DFT results

DFT (PBEsol) predicts that rhombohedral ordered In0.5Ga0.5AlO3 (R3) has a CBM effective mass of 0.29 mₑ.